Simulation summary

According to HSE06 on r2SCAN geometries, a Zn atom (bonded to 4 O; 3.12 Å from the defect) at an O vacancy holding one H (charge +1; as H on metal; the missing O was bonded to 1 Ga and 2 Zn; nearest metals Zn at 1.7 Å, Zn at 1.9 Å, Ga at 2.4 Å, Zn at 2.8 Å and Zn at 2.8 Å) in Ga-Zn-O in the amorphous phase (Ga:Zn at. ratio 1:5) (remark: such values missed their lab check; a learned potential made the glass) has a ⁶⁷Zn NQCC (C_Q) of 28.6 MHz. According to r2SCAN, a Zn atom (bonded to 4 O; 2.58 Å from the defect) at interstitial H (charge +1; as a hydroxyl; nearest metals Zn at 2.2 Å, Zn at 2.3 Å, Zn at 2.4 Å, Zn at 2.5 Å and Zn at 2.6 Å) in In-Zn-O in the amorphous phase (In:Zn at. ratio 1:5) (remark: such values missed their lab check; a learned potential made the glass) has a ⁶⁷Zn NQCC (C_Q) of 12.5 MHz and a quadrupole asymmetry parameter η of 0.65. According to r2SCAN, a Zn atom (bonded to 4 O; to 5 O without the defect; 2.14 Å from the defect) at an O vacancy (charge 0; the missing O was bonded to 1 Ga and 2 Zn; nearest metals Ga at 1.5 Å, Zn at 1.8 Å, Zn at 2.1 Å, Ga at 2.8 Å and Ga at 3.3 Å) in Ga-Zn-O in the amorphous phase (Ga:Zn at. ratio 1:1) (remark: such values missed their lab check; a learned potential made the glass) has a ⁶⁷Zn NQCC (C_Q) of 11.7 MHz and a quadrupole asymmetry parameter η of 0.39. According to LAK on r2SCAN geometries, a Zn atom (bonded to 4 O; 3.09 Å from the defect) at interstitial H (charge -1; as H on metal; nearest metals Zn at 1.6 Å, Ga at 1.8 Å, Ga at 2.9 Å, Zn at 3.1 Å and Zn at 3.2 Å) in Ga-Zn-O in the amorphous phase (Ga:Zn at. ratio 2:1) (remark: such values missed their lab check; a learned potential made the glass; usually not the lowest form at this charge; the sign means little, as η is near 1) has a ⁶⁷Zn NQCC (C_Q) of -19.1 MHz. According to HSE06 on r2SCAN geometries, a Zn atom (bonded to 3 O and 2 H; to 4 O without the defect; 1.70 Å from the defect) at an O vacancy holding two H (charge 0; as two H on metals; the missing O was bonded to 2 Ga and 1 Zn; nearest metals Zn at 1.7 Å, Ga at 2.3 Å, Ga at 2.3 Å, Zn at 3.4 Å and Ga at 3.4 Å) in Ga-Zn-O in the amorphous phase (Ga:Zn at. ratio 1:2) (remark: such values missed their lab check; a learned potential made the glass) has a ⁶⁷Zn NQCC (C_Q) of 12.3 MHz. At the r2SCAN level, a Zn atom (bonded to 4 O; 3.35 Å from the defect) at an O vacancy (charge +2; the missing O was bonded to 1 In and 3 Zn; nearest metals Zn at 2.0 Å, Zn at 2.1 Å, Zn at 2.5 Å, In at 2.8 Å and In at 2.9 Å) in In-Zn-O in the amorphous phase (In:Zn at. ratio 1:2) (remark: such values missed their lab check; a learned potential made the glass; includes a lasting rearrangement of the glass) shows a ⁶⁷Zn NQCC (C_Q) of 12.8 MHz and a quadrupole asymmetry parameter η of 0.77. At the r2SCAN level, a Zn atom (bonded to 4 O; 3.09 Å from the defect) at an O vacancy (charge +2; the missing O was bonded to 4 Zn; nearest metals Zn at 2.4 Å, Zn at 2.8 Å, Zn at 3.0 Å, Zn at 3.1 Å and Ga at 3.6 Å) in amorphous In-Ga-Zn oxide (In:Ga:Zn = 1:3:6) (remark: such values missed their lab check; a learned potential made the glass; includes a lasting rearrangement of the glass) shows a ⁶⁷Zn NQCC (C_Q) of 25.3 MHz and a quadrupole asymmetry parameter η of 0.60. At the r2SCAN level, a Zn atom (bonded to 4 O; 3.71 Å from the defect) at an O vacancy holding one H (charge -1; as H on metal; the missing O was bonded to 1 In and 2 Zn; nearest metals Zn at 1.8 Å, In at 2.4 Å, Zn at 2.4 Å, In at 3.4 Å and Zn at 3.7 Å) in In-Zn-O in the amorphous phase (In:Zn at. ratio 1:1) (remark: such values missed their lab check; a learned potential made the glass; it may ionize in a larger cell; metals trap two of the electrons, and in HSE06 such forms are almost never as stable as charge +1) shows a ⁶⁷Zn NQCC (C_Q) of 16.4 MHz and a quadrupole asymmetry parameter η of 0.39.